DFT results

Compound  Case  Theory  Remark  Result
reaction RuCp2* → Ru(Cp)* + (Cp)* on Ru(0001) precovered with 5.0 O per nm²  cell cross-section 1.59 nm^2  harmonic transition-state theory on RPBE//rev-vdW-DF2  DFT didn't follow the whole path; may be too fast, as any rise to the separated fragments isn't counted; the reactant is unbound in this method, so this means little  log10 of the forward rate constant in s⁻¹ (200 °C) -6.2; log10 of the forward rate constant in s⁻¹ (300 °C) -3.0; log10 of the forward rate constant in s⁻¹ (400 °C) -0.8
the reaction BH2F* → BHF* + H* on Mo(111)  -  harmonic transition-state theory on RPBE//rev-vdW-DF2  -  log10 of the forward rate constant in s⁻¹ (200 °C) 11.8; log10 of the forward rate constant in s⁻¹ (300 °C) 12.1; log10 of the forward rate constant in s⁻¹ (400 °C) 12.3; log10 of the backward rate constant in s⁻¹ (300 °C, per site at unit coverages) 9.0; log10 of the reaction probability per collision from the gas (300 °C) 0.0